DFT results

Formula, Space group, Case, Theory, Remark, Maximum zone-center phonon frequency (no LO-TO splitting) [1/cm]
orthorhombic ZnZr₃, "Pmmm, #47", -, HSE06, without LO-TO splitting, 192
Ba2CuO3, Immm, +1.5% biaxial strain in the (001) plane, PBEsol, without LO-TO splitting, 490
delafossite ScCuO2, R-3m, +1.5% biaxial strain in the (11-20) plane, rigid-ion Morse (force field), without LO-TO splitting, 768
monoclinic GaInN₂, "P2/m, #10", -, r2SCAN, without LO-TO splitting, 664
monoclinic Cu₃SrBa₂O₆, "C2/m, #12", +2.4% biaxial strain in the (100) plane, PBEsol, without LO-TO splitting, 415
trigonal Sn₂As₂Te₅, "P-3m1, #164", -, rVV10, without LO-TO splitting, 164
AgCuAl2Te4, I-42m, -, r2SCAN, without LO-TO splitting, 339
monoclinic Ge₂BiInTe₅, "Cm, #8", -, MACE-MPA-0 (machine-learned potential), without LO-TO splitting, 157